First-principles data

Q: What does RPBE give for InAs [F-43m] (in compression along [110], other stresses relaxed)?
A: The true compressive stress (at 0.8% compressive strain) is 0.53 GPa, the true compressive stress (at 2% compressive strain) is 1.36 GPa, the true compressive stress (at 4% compressive strain) is 2.83 GPa, the true compressive stress (at 6% compressive strain) is 4.43 GPa, the true compressive stress (at 8% compressive strain) is 6.05 GPa and the true compressive stress (at 10% compressive strain) is 7.86 GPa.

Task: estimate the r2SCAN result for Al3Sc [Pm-3m] (L12 structure, in compression along [111], other stresses relaxed).
Answer: true compressive stress (at 0.8% compressive strain) 1.64 GPa, true compressive stress (at 2% compressive strain) 4.22 GPa, true compressive stress (at 4% compressive strain) 8.72 GPa, true compressive stress (at 6% compressive strain) 13.5 GPa, true compressive stress (at 8% compressive strain) 18.8 GPa and true compressive stress (at 10% compressive strain) 24.7 GPa

Task: estimate the r2SCAN result for zirconium(III) nitride (ZrN) [Fm-3m] (compressed along the [111] axis, cell otherwise free to relax).
Answer: true compressive stress (at 12% compressive strain) 41.2 GPa, true compressive stress (at 14% compressive strain) 46.8 GPa, true compressive stress (at 16% compressive strain) 51.7 GPa, true compressive stress (at 18% compressive strain) 54.8 GPa, true compressive stress (at 20% compressive strain) 55.3 GPa and true compressive stress (at 22% compressive strain) 53.4 GPa

Task: estimate the r2SCAN result for carborundum (SiC) [F-43m] (compressed along the [100] axis, cell otherwise free to relax).
Answer: true compressive stress (at 0.8% compressive strain) 2.76 GPa, true compressive stress (at 2% compressive strain) 6.77 GPa, true compressive stress (at 4% compressive strain) 13.0 GPa, true compressive stress (at 6% compressive strain) 18.8 GPa, true compressive stress (at 8% compressive strain) 23.9 GPa and true compressive stress (at 10% compressive strain) 28.6 GPa